Computed values

With HISS, we obtain for a neutral S vacancy in KFeSSe (space group P2) (32-atom cell) a calculated largest eigenvalue gap in the neighborhood of the Fermi level of 2.374 eV, a calculated highest occupied to lowest unoccupied eigenvalue gap of 2.374 eV, a net μ_spin per cell of 0.000 μB and a maximum spin magnetic moment on a single atom of 3.768 μB. With HSE06, we obtain for a nickel atom occupying an aluminum lattice site in chalcopyrite copper aluminum telluride (25% Ni-doped) a calculated highest occupied to lowest unoccupied eigenvalue gap of 0.000 eV. Calculations on Sc3S2 (space group R-3m) with HISS yield a D(E) averaged from about 0.4 eV below to about 0.4 eV above EF of 0.555 states/eV per atom. Calculations on a neutral copper-on-niobium antisite defect in Cu₂Nb (space group #194) (36-atom host supercell, Cu-rich regime) with LDA (remark: doubtful: it includes the strain energy of another functional's geometry) yield a formation enthalpy of 0.57 eV. Calculations on La4Bi3Te (space group I4/mmm) with HSE03 yield a D(E) averaged from about 0.4 eV below to about 0.4 eV above EF of 0.281 states/eV per atom. Calculations on a gallium atom occupying a tin lattice site (site 1 of 2) in Pb₂S₃Se₃Sn₄ (space group #10) (on 1 of 8 sublattice sites) with r2SCAN (remark: doubtful: the cells may differ in a second way, such as a distortion that only some of them made, so their differences needn't come from the stated change) yield a substitution energy E_sub of 0.33 eV. With PBEsol, we obtain for CHfN₂Nb₂ (space group #107) a heat of formation of -1.25 eV/atom. Calculations on a scandium atom occupying a titanium lattice site in Ge₄MoTi (space group #12) (on 1 of 6 sublattice sites) with HSE06 yield a substitution energy E_sub of 0.30 eV.